Simulation summary

formula, space group, case, functional, remark, ΔE_sub [eV]
zinc-blende AlAs, F-43m, "Te substituting for As, 1 in 16", PET-OMat-S (machine-learned potential), -, 0.53
Mn6Ni16P7, "Fm-3m, #225", "C(P) (site 1 of 2), substituted fraction x = 1/7", DFT-PBEsol, -, 2.77
pyrite-type rhodium ditelluride, -, "P(Te), substituted fraction x = 1/16", DFT (LDA), doubtful: it includes the strain energy of another functional's geometry, 0.05
PdPtS2, "Pmm2, #25", "Cu(Pt) (site 2 of 2), substituted fraction x = 1/8", MACE-MPA-0 (machine-learned potential), -, 0.60
GeSi3O8, "Cmmm, #65", "Sb(Si) (site 1 of 2), substituted fraction x = 1/6", MACE-MPA-0+D3(BJ) (machine-learned potential), -, 5.42
schafarzikite-type zinc antimonite, -, "Al(Zn), substituted fraction x = 1/4", DFT-PBE, -, -2.67
fluorite-type Al2Cu, Fm-3m, "Sn substituting for Al, 1 in 16", DFT (LDA), doubtful: it includes the strain energy of another functional's geometry, 0.59
ZnSnO3 (zinc tin trioxide), "R3c, #161", "Ga(Zn), substituted fraction x = 1/8", PBE+D3(BJ), doubtful: it includes the strain energy of another functional's geometry, -0.56
AgGaSeS, P-4, "Hg substituting for Ga (next to 4 S), 1 in 8", DFT-PBEsol, -, 2.12
Cs2ReCl6, Fm-3m, "Se substituting for Cl, 1 in 24", DFT-PBEsol, -, 1.84
CdSnSb2, R3m, "Ga substituting for Sn, 1 in 7", DFT-r2SCAN, doubtful: it includes the strain energy of another functional's geometry, -0.26
SnGe6Si3, "Cm, #8", "P(Si) (site 1 of 3), substituted fraction x = 1/9", PET-MAD-S 1.6 (machine-learned potential), -, 0.37
GeSb2Te4, R3m, "S substituting for Te (next to 3 Sb), 1 in 16", DFT (LDA), doubtful: it includes the strain energy of another functional's geometry, -0.15
Mo2Se2TeS, -, "Ta(Mo) (next to 2 Mo, 2 S, 3 Se and 1 Te) in a sheet, substituted fraction x = 1/12", SevenNet-l3i5 (machine-learned potential), -, -1.35
2H-molybdenum(IV) selenide, -, "Cr(Mo), substituted fraction x = 1/8", DFT (LDA), doubtful: it includes the strain energy of another functional's geometry, 0.82
cubic Laves phase YIr2, -, "Ag(Ir), substituted fraction x = 1/16", DFT-r2SCAN, -, 1.25